- amorphous InGaZnO4 of low density (5.24 g/cm³), In atom (bonded to 4 O; to 5 O without the defect; 2.46 Å from the defect) at an O vacancy (charge 0; the missing O was bonded to 1 In, 2 Ga and 1 Zn; nearest metals Zn at 1.7 Å, Ga at 1.8 Å, Ga at 1.9 Å, In at 2.5 Å and Zn at 3.7 Å): DFT-r2SCAN (remark: not checked against measurements; a learned potential made the glass; with the core hole its sign may differ) initial-state In 1s binding-energy shift (relative to its element's mean in the defect-free film) 0.17 eV, initial-state In 1s binding-energy shift (relative to the same atom without the defect) 0.20 eV